Simulation summary

Within MACE-MPA-0 (machine-learned potential), hexagonal HfScAl [P63/mmc, No. 194] is found to have a C44 of 64.26 GPa, a Poisson's ratio νH in the Hill approximation of 0.239, a polycrystalline longitudinal elastic wave velocity vl of 4.788 km s⁻¹, a polycrystalline transverse sound velocity of 2.804 km s⁻¹ and a ΘD (elastic) of 338.9 K.

MnCo2Pd8 [C2/m] was studied in PBEsol, where its calculated E_gap equals 0.0 eV.

rhombohedral Cd3Sn2S3Te2 [R3m, No. 160] was studied in PBEsol, where its average volume per atom equals 24 Å³ per atom.

Within r2SCAN, monoclinic Y6AsBi3Sb2 [C2, No. 5] (+3% [100] uniaxial strain, lateral dimensions fixed) is found to have an electronic density of states near the Fermi level (within about 0.4 eV) of 0.125 states/eV per atom, a strain energy per atom of 8.827 meV atom⁻¹ and a uniaxial stress (+ tensile, − compressive) of 3.132 GPa.